| formula | space group | system | theory | remark | result |
|---|---|---|---|---|---|
| hexagonal As1 Ca1 Ga1 O1 | P6$_3$mc | - | SevenNet-0 (machine-learned potential) | - | elastic constant C44 22.58 GPa; Poisson's ratio (Hill average) 0.275; longitudinal speed of sound in a polycrystal 4.377 km/s; transverse speed of sound in a polycrystal 2.440 km/s; elastic Debye temperature 299.4 K |
| RbCaAs | P4/nmm | - | HSE06 | - | calculated band gap 2.0 eV |
| orthorhombic Ge1 Pb4 Sn3 | Cmm2 | - | r2SCAN+SOC | doubtful: it includes the strain energy of another functional's geometry | energy of formation 0.1 eV/atom |
| cubic ZnO$_2$ | - | (001) in-plane biaxial strain of +2% | HSE06 | - | lowest optical phonon at the zone centre (negative if imaginary) 126.9 cm⁻¹ |
| monoclinic Ge2 Hf1 Si2 Ti1 | C2 | - | PBEsol | - | energy of formation -0.6 eV/atom |
| hexagonal H1 I1 O1 Sr1 | P6$_3$mc | - | optB88-vdW | - | volume 23 Å³/atom |
| SnGe2O6 | P-31m | - | LDA | - | volume 10 Å³/atom |
| rhombohedral As1 B7 N2 P4 | R3m | - | PET-OMat-S (machine-learned potential) | - | shear modulus (Hill average) 119.1 GPa; Young's modulus (Hill average) 289.6 GPa; elastic constant C11 295.4 GPa; elastic constant C12 126.5 GPa; elastic constant C13 57.15 GPa; elastic constant C33 464.3 GPa |